First-principles data

- GaAlAs2 (space group P3m1), (11-20) surface, 6.0 Å film: GLLB-SC calculated band gap 1.76 eV
- Mg₄O₃S (space group Pm3̄m): PBEsol calculated band gap 3.51 eV
- Li2ScAg2 (space group C2/m), (110) surface, 10.4 Å film: revPBE calculated band gap 0.00 eV
- Mo₃WSi₈ (molybdenum tungsten silicide) (space group Immm), (010) face, 3.9 Å film: r²SCAN+rVV10 calculated band gap 0.00 eV
- HfZrO₄ (hafnium zirconium oxide) (space group Pc): PBEsol calculated band gap 3.99 eV
- polar orthorhombic O₂Zr(100) slab, 13.3 Å film: HSE06@PBE calculated band gap 5.50 eV; vs experiment: O2Zr (phase not stated): band gap 5.8 eV (gate oxide)
- CIn₂S (space group R3m): PBE0 calculated band gap 0.88 eV
- Cu2AgTaSe4 (space group P-42m): PBEsol calculated band gap 1.45 eV
- beta-GaInO₃: HSE06@PBE calculated band gap 3.37 eV; vs experiment: band gap 3.3 eV (β-Ga2O3 type, approximate)
- PbCa₂F₆ (lead calcium fluoride) (space group P3̄m1), (101̄0) face, 6.8 Å film: PBE0@PBE calculated band gap 6.80 eV
- LiCuO₂ (lithium copper oxide) (space group C2/m), (100) face, 12.5 Å film: PBEsol (remark: doubtful) calculated band gap 0.21 eV
- GeLa₂Li₂Si₂ (space group Cmc2₁): PBEsol calculated band gap 0.00 eV
- CaInAlO4 (space group R3m), (11-20) surface, 8.5 Å film: PBE calculated band gap 1.96 eV
- MgCdZnO₃ (magnesium cadmium zinc oxide) (space group Cm): PBEsol calculated band gap 0.75 eV
- BiSb₃Se₄Te₂ (space group Pm), two-dimensional crystal, 2 layers: HSE06@PBE calculated band gap 0.83 eV
- HfO2 (space group P42/nmc), (100) surface, 5.4 Å film: PBE calculated band gap 2.56 eV; vs experiment: HfO2 (phase not stated): band gap 5.6 eV (approximate, gate dielectric)